LaAgO3 in Ama2; TASK; optical absorption threshold at 10 per micron: 2.088 eV; optical reflectance for 589 nm light: 28.75 %; index of refraction n for 589 nm light: 3.224; k (589 nm): 0.506; index of refraction n for 193 nm light: 1.983; k (193 nm): 0.359
GeSe2 in I-42d; DD-PBE0; optical absorption threshold at 10 per micron: 2.925 eV; optical reflectance for 589 nm light: 23.60 %; index of refraction n for 589 nm light: 2.889; k (589 nm): 0.000; index of refraction n for 193 nm light: 1.840; k (193 nm): 1.873; vs experiment: GeSe2 (phase not stated): refractive index = 3.32 (at 589 nm, greatest principal value)
ScAlN2 in Pmc21; r2SCAN (remark: doubtful: it relaxed to a cell whose proportions differ from the given one's by over 8%); optical absorption threshold at 10 per micron: 4.203 eV; optical reflectance for 589 nm light: 17.52 %; index of refraction n for 589 nm light: 2.440; k (589 nm): 0.000; index of refraction n for 193 nm light: 2.334; k (193 nm): 1.792
HfZrSn2S8 in P2/m, 1 + 1 superlattice; HSE06+D3(BJ); optical absorption threshold at 10 per micron: 2.387 eV; optical reflectance for 589 nm light: 28.38 %; index of refraction n for 589 nm light: 3.260; k (589 nm): 0.247; index of refraction n for 193 nm light: 2.998; k (193 nm): 1.683
Zr2HfGeO8 in P-1, 2:2 superlattice; HLE17; optical absorption threshold at 10 per micron: 4.624 eV; optical reflectance for 589 nm light: 13.99 %; index of refraction n for 589 nm light: 2.195; k (589 nm): 0.000; index of refraction n for 193 nm light: 2.675; k (193 nm): 0.978
MnPtS4 in C2/m; HSE06; optical absorption threshold at 10 per micron: 1.190 eV; optical reflectance for 589 nm light: 41.89 %; index of refraction n for 589 nm light: 3.687; k (589 nm): 1.847; index of refraction n for 193 nm light: 1.533; k (193 nm): 1.130
GaVO4 in I-4; HSE06; optical absorption threshold at 10 per micron: 5.414 eV; optical reflectance for 589 nm light: 6.061 %; index of refraction n for 589 nm light: 1.653; k (589 nm): 0.000; index of refraction n for 193 nm light: 1.730; k (193 nm): 0.196
SnGeSe4 in P2221, 4:4 superlattice; HSE06; optical absorption threshold at 10 per micron: 2.806 eV; optical reflectance for 589 nm light: 23.13 %; index of refraction n for 589 nm light: 2.853; k (589 nm): 0.000; index of refraction n for 193 nm light: 1.793; k (193 nm): 1.840